Calculated properties

InSiS3 (R-3, #148), bands: hse06, direction: fastest, kelvin: 300, field: 100, length: 50, mass: 0.325 by ensemble Monte Carlo (on r²SCAN's valleys corrected by HSE06, with an input set by hand) (remark: with an input chosen by hand) → average electron velocity over the first 50 nm at 100 kV/cm 0.891 10⁷ cm/s, longitudinal electron mobility (∥ E, Monte Carlo) 130 cm2/V·s
MgZn2Se3 (Cc, #9) by ensemble Monte Carlo (on r²SCAN's valleys corrected by HSE06) → average electron velocity over the first 50 nm at 100 kV/cm 2.76 10⁷ cm/s, v_drift (electrons, F = 100 kV/cm) 1.11 10⁷ cm/s
Mg2Zn3SeS4 (Cm), bands: hse06, direction: fastest, kelvin: 300, field: 100, length: 50 by ensemble Monte Carlo (on r²SCAN's valleys corrected by HSE06) → average electron velocity over the first 50 nm at 100 kV/cm 1.89 10⁷ cm/s, longitudinal electron mobility (∥ E, Monte Carlo) 410 cm2/V·s
CaCdSe2 (Pmn21) by ensemble Monte Carlo (on r²SCAN's valleys corrected by HSE06) → average electron velocity over the first 50 nm at 100 kV/cm 1.79 10⁷ cm/s, v_drift (electrons, F = 100 kV/cm) 1.23 10⁷ cm/s
AgZn2InS4 (I-42m, #121) by ensemble Monte Carlo (on r²SCAN's valleys corrected by HSE06) → average electron velocity over the first 50 nm at 100 kV/cm 2.48 10⁷ cm/s, v_drift (electrons, F = 100 kV/cm) 1.41 10⁷ cm/s
CaHg2Se2S (Cmc21, #36), bands: hse06, direction: fastest, kelvin: 300, field: 100, length: 50, mass: 0.097 by ensemble Monte Carlo (on r²SCAN's valleys corrected by HSE06, with an input set by hand) (remark: with an input chosen by hand) → average electron velocity over the first 50 nm at 100 kV/cm 3.34 10⁷ cm/s, longitudinal electron mobility (∥ E, Monte Carlo) 610 cm2/V·s
CuHg2AlS4 (I-4, #82) by ensemble Monte Carlo (on r²SCAN's valleys corrected by HSE06) → average electron velocity over the first 50 nm at 100 kV/cm 2.71 10⁷ cm/s, v_drift (electrons, F = 100 kV/cm) 1.12 10⁷ cm/s
Ag2In2SeS3 (C2, #5) by ensemble Monte Carlo (on r²SCAN's valleys corrected by HSE06) → average electron velocity over the first 50 nm at 100 kV/cm 3.38 10⁷ cm/s, v_drift (electrons, F = 100 kV/cm) 0.93 10⁷ cm/s
MgZn2S3 (Cmc21), bands: hse06, direction: fastest, kelvin: 300, field: 100, length: 50, mass: 0.22, screening: 0.09 by ensemble Monte Carlo (on r²SCAN's valleys corrected by HSE06, with an input set by hand) (remark: with an input chosen by hand) → average electron velocity over the first 50 nm at 100 kV/cm 1.497 10⁷ cm/s, longitudinal electron mobility (∥ E, Monte Carlo) 310 cm2/V·s
Ag2CdSiSe3S (Cm, #8) by ensemble Monte Carlo (on r²SCAN's valleys corrected by HSE06) (remark: with imaginary phonons left out) → average electron velocity over the first 50 nm at 100 kV/cm 3.00 10⁷ cm/s, v_drift (electrons, F = 100 kV/cm) 0.94 10⁷ cm/s
ZnIn2SnP4 (I-42m, #121) by ensemble Monte Carlo (on r²SCAN's valleys corrected by HSE06) → average electron velocity over the first 50 nm at 100 kV/cm 4.02 10⁷ cm/s, v_drift (electrons, F = 100 kV/cm) 0.94 10⁷ cm/s
MgCdSe2 (Pmn21) by ensemble Monte Carlo (on r²SCAN's valleys corrected by HSE06) → average electron velocity over the first 50 nm at 100 kV/cm 2.43 10⁷ cm/s, v_drift (electrons, F = 100 kV/cm) 1.24 10⁷ cm/s